First-principles data

- a free-standing (111) film of 5 cation layers cut from polar orthorhombic (Pca21) HfO2, polar axis c, with 1 × (Cl⁻ added on the positive face and H⁺ added on the negative face) per 45 Å² cell: r²SCAN+rVV10 (remark: not checked against measurements) surface energy (mean of both faces, relative to the crystal and free HCl at 0 K) 1.23 J/m2, energy relative to the bulk monoclinic (P21/c) phase and free HCl at 0 K 389.0 meV per cation, energy of the crystal that it was cut from relative to the bulk monoclinic (P21/c) phase 44.8 meV per cation, energy change from the bare film (per pair of charges put on the faces, taking up HCl, negative if favorable) -3.001 eV
- a free-standing (001) film of 6 cation layers cut from monoclinic (P21/c) ZrO2, with 4 H2O taken up on each face per 27 Å² cell: HSE06 on r²SCAN+rVV10 geometries (remark: the same calculation in r2SCAN+rVV10 missed its lab check) surface energy (mean of both faces, relative to the crystal and free H2O at 0 K) -0.68 J/m2, energy change from the bare film (per H2O taken up, negative if favorable) -0.904 eV
- free-standing (010) slab of polar orthorhombic (Pca21) Hf<sub>0.5</sub>Zr<sub>0.5</sub>O<sub>2</sub> with 8 cation layers, polar c axis, alternating Hf/Zr planes, 2 × (O → 2 F) per 27 Å² surface cell on each side: r²SCAN on r²SCAN+rVV10 geometries (remark: not checked against measurements) surface energy (mean of both faces, relative to the crystal and free HF and H2O at 0 K) -1.22 J/m2, energy relative to the bulk monoclinic (P21/c) phase and free HF and H2O at 0 K -198.9 meV per cation, energy of the crystal that it was cut from relative to the bulk monoclinic (P21/c) phase 54.6 meV per cation, energy change from the bare film (per O replaced by 2 F, taking up HF and giving off H2O, negative if favorable) -2.640 eV, magnitude of the difference between its faces' vacuum levels 0.00 eV